Calculated properties

RPBE on rescaled rev-vdW-DF2 geometries gives subsurface interstitial O under the Ru(10-10) surface (the most weakly bound atom of an adsorbed layer of 14.4 O atoms/nm² (10 per cell), with the others left on the surface, most stable site up to 2.15 Å deep) (remark: the same calculation in rev-vdW-DF2 missed its lab check on pure metals; reference state: metastable, as a structure with a displaced host atom lies lower) an energy with respect to surface-adsorbed O of 0.03 eV.